Calculated properties

Calculations on La6Si2Te3S in C2/m with r2SCAN+rVV10 yield a states at Fermi level with spin-orbit coupling of 0.39 per eV per atom.
Calculations on PtCd in P4/mmm with DFT (r2SCAN) yield a states at Fermi level with spin-orbit coupling of 0.26 per eV per atom.
Calculations on RhPd2Bi4 in C2/m with DFT (r2SCAN) yield a states at Fermi level with spin-orbit coupling of 0.47 per eV per atom.
Calculations on Ti2Ta3B6 in Cmmm with DFT (r2SCAN) yield a states at Fermi level with spin-orbit coupling of 0.20 per eV per atom and a cohesive energy with spin-orbit coupling of 7.17 eV/atom.
Calculations on Sr3Pt4Ga4 in I-43m with DFT (r2SCAN) yield a states at Fermi level with spin-orbit coupling of 0.31 per eV per atom.
Calculations on HfTi2Zn3 in P-3m1 with DFT (r2SCAN) yield a states at Fermi level with spin-orbit coupling of 0.24 per eV per atom and a cohesive energy with spin-orbit coupling of 3.51 eV/atom.
With DFT (r2SCAN), we obtain for Y2IrAuGa4 in Amm2 a states at Fermi level with spin-orbit coupling of 0.36 per eV per atom.
With DFT (r2SCAN), we obtain for Y2Ni2Sn3 in Cmcm a states at Fermi level with spin-orbit coupling of 0.49 per eV per atom.
Calculations on SrRhInSn in R3m with DFT (r2SCAN) yield a states at Fermi level with spin-orbit coupling of 0.52 per eV per atom.
With DFT (r2SCAN), we obtain for Au3GaBi2 in Imm2 a states at Fermi level with spin-orbit coupling of 0.38 per eV per atom.
Calculations on Ti2CuAu in Pmma with DFT (r2SCAN) yield a states at Fermi level with spin-orbit coupling of 0.50 per eV per atom.
With DFT (r2SCAN), we obtain for Ag4InSn in F-43m a states at Fermi level with spin-orbit coupling of 0.30 per eV per atom.
With DFT (r2SCAN), we obtain for AgMnAtO6 in P312 a states at Fermi level with spin-orbit coupling of 0.17 per eV per atom.
Calculations on Hf4InC2Bi in P-6m2 with DFT (r2SCAN) yield a states at Fermi level with spin-orbit coupling of 0.26 per eV per atom.
Calculations on KAu4In2 in I4/mcm with DFT (r2SCAN) yield a states at Fermi level with spin-orbit coupling of 0.25 per eV per atom.
Calculations on Pd2Ag6Au3 in P-1 with DFT (r2SCAN) yield a states at Fermi level with spin-orbit coupling of 0.29 per eV per atom.
With DFT (r2SCAN), we obtain for Sr3Pt7In2 in R-3m a states at Fermi level with spin-orbit coupling of 0.47 per eV per atom.
With r2SCAN+rVV10, we obtain for BaAg2SnAs in I4mm a states at Fermi level with spin-orbit coupling of 0.25 per eV per atom.
Calculations on Ir4PtIn5 in P4/mmm with DFT (r2SCAN) yield a states at Fermi level with spin-orbit coupling of 0.30 per eV per atom.
Calculations on Y4CoAt5 in C2/m with r2SCAN+rVV10 yield a states at Fermi level with spin-orbit coupling of 0.24 per eV per atom.
With DFT (r2SCAN), we obtain for Ta8W2Mo in C2/m a states at Fermi level with spin-orbit coupling of 0.85 per eV per atom.
Calculations on RuIrS4 in P21/c with DFT (r2SCAN) yield a states at Fermi level with spin-orbit coupling of 0.41 per eV per atom and a cohesive energy with spin-orbit coupling of 4.57 eV/atom.
Calculations on Sc5Pt4Al in P4/mmm with DFT (r2SCAN) yield a states at Fermi level with spin-orbit coupling of 0.56 per eV per atom and a cohesive energy with spin-orbit coupling of 5.54 eV/atom.
Calculations on TaNbBeB in Amm2 with DFT (r2SCAN) yield a states at Fermi level with spin-orbit coupling of 0.37 per eV per atom and a cohesive energy with spin-orbit coupling of 6.57 eV/atom.
With r2SCAN+U, we obtain for MgMnIrO6 in P-31c a states at Fermi level with spin-orbit coupling of 0.26 per eV per atom.
Calculations on PdPtZn6 in Fmmm with DFT (r2SCAN) yield a states at Fermi level with spin-orbit coupling of 0.28 per eV per atom.
Calculations on ScNi4Ir in F-43m with DFT (r2SCAN) yield a states at Fermi level with spin-orbit coupling of 1.01 per eV per atom and a cohesive energy with spin-orbit coupling of 5.09 eV/atom.
With DFT (r2SCAN), we obtain for Ba2AlSn2 in Ibam a states at Fermi level with spin-orbit coupling of 0.52 per eV per atom.
With DFT (r2SCAN), we obtain for Au2AgGa in P21/c a states at Fermi level with spin-orbit coupling of 0.29 per eV per atom.
With DFT (r2SCAN), we obtain for TiVSnC in P-3m1 a states at Fermi level with spin-orbit coupling of 0.46 per eV per atom.
Calculations on NbWIr2 in P4/mmm with DFT (r2SCAN) yield a states at Fermi level with spin-orbit coupling of 0.66 per eV per atom and a cohesive energy with spin-orbit coupling of 7.11 eV/atom.
With r2SCAN+rVV10, we obtain for Ca5Al2Bi6 in Pbam a states at Fermi level with spin-orbit coupling of 0.16 per eV per atom.